First-principles data

bare TiN(100), reaction [C4H9S]* + Mo(MeCp)(CO)2(NO) → [C4H9S]Mo(MeCp)(CO)(NO)* + CO (Mo(MeCp)(CO)2(NO) = dicarbonyl(methylcyclopentadienyl)(nitrosyl)molybdenum) at a full inhibitor layer of butanethiol (bound by BuSH → C4H9S* + ½ H2; 5.6 per nm²), 1.78 nm² cell
functional: optB88-vdW//r²SCAN+rVV10
remark: not checked against measurements; from a constrained structure, not a true saddle; the reference layer relaxed to a lower form
E_TS − E(separated reactants): 3.86 eV